We ran r²SCAN on an O atom (bonded to 4 In at 2.12 to 2.40 Å) in amorphous InGaZnO_x (In/Ga/Zn molar ratio 4/1/1) (undefected host, quenched structure no. 4) (remark: such values missed their lab check; a learned potential made the glass) and found that its ¹⁷O quadrupolar coupling constant C_Q is 2.51 MHz and its electric field gradient asymmetry parameter is 0.27.
We ran HSE06 on r²SCAN geometries on an O atom (bonded to 2 In and 1 Ga; 2.82 Å from the defect) at an O vacancy (charge 0; the missing O was bonded to 1 In and 2 Ga; nearest metals Ga at 1.4 Å, Ga at 2.0 Å, In at 2.1 Å, Ga at 3.4 Å and Ga at 3.4 Å) in amorphous oxide of In and Ga in the atomic ratio 1:2 (remark: such values missed their lab check; a learned potential made the glass) and found that its ¹⁷O quadrupolar coupling constant C_Q is 4.29 MHz.